Computed values

HoFe6Ge6 in #63; DFT-r2SCAN (remark: 4f levels left out); calculated band gap 0.00 eV
Rb3LaSm2S6 in #12; r2SCAN+rVV10; electron mass (along b) 0.55 m_e; electron mass (at 4° from a) 0.56 m_e; electron mass (at 4° from the normal to the ab plane) 0.69 m_e